Computed values

At the HSE06 level, aluminum in an interstitial position in B-Ta₂O₅ shows a (3+/2+) CTL above the VBM of 4.17 eV and a (3+/2+) CTL below the CBM of 0.54 eV.

According to r²SCAN with HSE06 band edges, an antimony dopant on a germanium site in Be₂SnGeAs₄ (#82) has a (+/0) CTL above the VBM of 0.99 eV and a (+/0) CTL below the CBM of 0.31 eV.

According to DD-RSH-CAM, hydrogen in an interstitial position in huntite CaMg₃(CO₃)₄ has a (+/-) CTL above the VBM of 5.76 eV and a (+/-) CTL below the CBM of 4.38 eV.

At the DD-RSH-CAM level, a vacant magnesium site in Mg₂Cd₂TeSe₃ (#5) (remark: further charges may be stable) shows a (3+/2+) CTL above the VBM of 0.21 eV, a (3+/2+) CTL below the CBM of 2.80 eV, a (2+/0) CTL above the VBM of 1.08 eV, a (2+/0) CTL below the CBM of 1.93 eV, a (0/-) CTL above the VBM of 1.44 eV and a (0/-) CTL below the CBM of 1.58 eV.

According to HSE06, Al on Si's site next to Se on Si's site in diamond cubic Si (Fd-3m) (remark: at or just beyond a band edge in HSE06) has a (0/-) CTL above the VBM of 1.22 eV and a (0/-) CTL below the CBM of -0.08 eV.

According to PBE0, Lu on Hf's site next to Lu on Hf's site in monoclinic HfO2 (P21/c) (remark: the host may rearrange around Lu_Hf–Lu_Hf(0)) has a (0/2-) CTL above the VBM of 1.54 eV.

According to r²SCAN+rVV10 with HSE06 band edges, N on Se's site in TlLaGeSe4 (Pbca) (site 8c at 0.09 0.66 0.7) has a (+/0) CTL above the VBM of 0.15 eV, a (+/0) CTL below the CBM of 1.84 eV, a (0/-) CTL above the VBM of 0.23 eV and a (0/-) CTL below the CBM of 1.76 eV.

At the HSE06 level, P on S's site in Ge2S3 (Pnma) (site 4c at 0.03 0.25 0.4) shows a (+/-) CTL above the VBM of 0.24 eV and a (+/-) CTL below the CBM of 0.75 eV.